DFT results

HISS+SOC run on AtBr2Cl (Cmc2_1, orthorhombic) finished: effective mass of electrons = 0.84 m₀
r2SCAN meta-GGA run on Ag2PbHfO4 (P-6m2, hexagonal) finished: effective mass of electrons = 0.46 m₀
MGGAC run on AlN (F-43m, cubic), +1.5% shear strain between [110] and [001] (remark: doubtful) finished: effective mass of electrons = 0.38 m₀
r2SCAN+rVV10 run on ZrTaSTe3 (P3m1, trigonal), -3% biaxial strain in the (0001) plane finished: DOS within ~0.2 eV of EF = 0.585 states/eV per atom
HSE06 hybrid DFT run on PbCa2CuSi2O8 (P-3m1, trigonal), on the lattice of BaCa2CuSi2O8 finished: maximum atom-resolved spin moment = 0.824 μB
HSE06 hybrid DFT run on KRuF2Cl2 (P4/mmm, tetragonal) finished: magnetic moment per atom = 0.17 μB per atom
DFT-LDA run on Sr4SeTe3 (Cmmm, orthorhombic) finished: B0 = 44 GPa
r2SCAN meta-GGA run on VRh (Pmma, orthorhombic) finished: DOS within ~0.2 eV of EF = 1.337 states/eV per atom, average electron speed at the Fermi level = 2.909 10⁵ m/s